Al2AsCaIn (11-20) surface in #156, 4.4 Å slab by PET-OMat-S (machine-learned potential) -> surface energy σ 0.5 J/m²